Calculated properties

Task: estimate the rev-vdW-DF2 result for Ti(cyclo[CCHCHCHCH])Cl3 adsorbed on Si/Ti-terminated C54-TiSi2(131) (axes a < b < c) (remark: an adsorbate's ring lies on the surface, and has nearly left its metal; close to its periodic image, so may depend on the cell's size; some starts fell apart, so it may be short-lived).
Answer: d_min(Ti–Si), adsorbate Ti to surface Si 2.50 Å, minimum Ti-Ti bond length between adsorbate and surface 3.23 Å, d_min(C–Si), adsorbate C to surface Si 1.98 Å, d_min(C–Ti), adsorbate C to surface Ti 2.29 Å, d_min(Cl–Ti), adsorbate Cl to surface Ti 2.40 Å and Ti–C bond distance in the adsorbate 2.37 Å